First-principles data

Sn2Ge2S4TeSe3, freestanding sheet; DFT-PBEsol (remark: doubtful); work function: 5.65 eV
CuAl3 [Pm-3m]; DFT (r2SCAN) (remark: doubtful); energy of mixing from Cu and Al in the Fm-3m structure: -35.39 meV/atom
Al5Ag (100) [C2/m], film 21.0 angstroms in thickness; MACE-MPA-0 (machine-learned potential); surface energy: 0.71 J/m2
Al4TaTi [Amm2], neutral tantalum vacancy defect, 36-site supercell; DFT (r2SCAN); density of states within about 0.4 eV of the Fermi level: 0.389 states/eV per atom
BPS4 [I222], neutral P-on-S antisite, under +2.4% of biaxial strain in the (001) plane, 36-atom cell, from the pure elements; r2SCAN+D3(BJ) (remark: doubtful: it includes the strain energy of another functional's geometry); formation energy: 1.86 eV
Ta6CN5 (010) [Amm2], film 13.7 angstroms in thickness; MACE-MPA-0 (machine-learned potential); surface energy: 2.32 J/m2
AlGaN2 [R-3m]; PET-OMat-S (machine-learned potential); volume: 9.1 Å³/atom
Zn2Cd3MgO6 [P3m1], neutral cadmium vacancy defect (site 3 of 3), 36-atom supercell, referenced to the pure elements; DFT-PBEsol (remark: doubtful); formation energy: 4.96 eV
PbBrCl, sheet; PW91 (remark: doubtful: the cell and its end members may not have kept one structure); energy of mixing from PbBr2 and PbCl2 as such sheets: 0.633 meV/atom
SnCa2P2Cl2 [Pm], silicon substituting for phosphorus (site 2 of 4), 25% Si substitution; DFT (r2SCAN); theoretical gap between filled and empty levels: 0.000 eV
LiBeAs [P4/nmm], (100) surface, 7.5 Å film; AM05 (remark: doubtful: it includes the strain energy of another functional's geometry); surface energy: 0.82 J/m2
Ga3As2N [Cmc2_1]; DFT (LDA); formation energy: -0.42 eV/atom
AlGaAsSb [P3m1], neutral arsenic on the antimony site, 36-site supercell; DFT-PBEsol; mean outward shift of the defect site's first shell of neighbours: -0.127 Å; largest shift of a host atom: 0.145 Å
PbZrS3 [Pnma], (010) surface, 3.7 Å film; HSE06@PBE; theoretical band gap: 3.25 eV
Zn4Te3Se [Amm2]; DFT-PBEsol; transverse speed of sound in a polycrystal: 2.089 km/s; elastic Debye temperature: 232.9 K
Ta3Hf2C5 [Immm]; DFT-PBEsol; lattice constant a: 3.182 Å; lattice constant b: 4.503 Å; lattice constant c: 15.91 Å
hexagonal tungsten mononitride (11-20) [P-6m2], film 7.1 angstroms in thickness; PW91; work function: 4.26 eV; vs lab value: WN (phase not stated): work function = 5 eV
Al2SeS [P-6m2], carbon substituting for aluminum (next to 1 Al and 3 S), site fraction 1/16; PBE+D3(BJ) (remark: doubtful); net spin moment of the cell: 0.125 μB; largest spin moment on one atom: 0.020 μB
MnSnAs2O8 [C2/m]; DFT-PBE; volume: 13.6 Å³/atom
Si8GeC3 [Pm]; DFT-PBEsol (remark: doubtful); density of states within about 0.4 eV of the Fermi level: 0.177 states/eV per atom
NiAs-type PtBi [P63/mmc], (10-10) surface, 15.1 Å film; DFT-PBEsol; density of states within about 0.2 eV of the Fermi level: 0.575 states/eV per atom
Al2GaP3, film, in (010) orientation,, approx. thickness: 12 Å, orientation: {110} (parent cubic basis), substitution: Sb for outermost P; RPBE+D3; theoretical smallest direct gap: 0.593 eV
ZrHfAl4C5 [R3m]; DFT (LDA); density of states within about 0.4 eV of the Fermi level: 0.156 states/eV per atom
Pb3SiC2, fluorine substituting for carbon (4-fold site) in a sheet, site fraction 1/8; DFT-PBEsol (remark: doubtful); work function: 4.57 eV
Co7Zr4Si6 [Im-3m]; DFT-PBEsol; lattice constant a: 7.657 Å
PbTh (11-20) [R-3m], film 5.2 angstroms in thickness; DFT (r2SCAN); work function: 3.24 eV
TiHfGe2O8 [Immm], neutral oxygen vacancy defect (next to 2 Ge and 1 Ti), 36-atom supercell, referenced to the pure elements; PW91 (remark: doubtful: it includes the strain energy of another functional's geometry); formation energy: 4.23 eV
SnTiHf2S8 [P2/m], freestanding sheet, N = 2 layers; PET-OMAD-S+D3(BJ) (machine-learned potential); cleavage energy: 0.67 J/m2
karelianite (divanadium trioxide); DFT-PBEsol; lattice constant a: 4.774 Å; lattice constant c: 14.23 Å; vs lab value: a = 4.949 Å (corundum)
NiZr2As2 [P6_3/mmc]; DFT-PBEsol; lattice constant a: 3.906 Å; lattice constant c: 12.94 Å
chalcopyrite MgSiAs2 [I-42d]; DFT (r2SCAN); volume: 23.4 Å³/atom
WNb2VO8 [Pmmm]; DFT-PBE; net magnetic moment: 0.19 μB/atom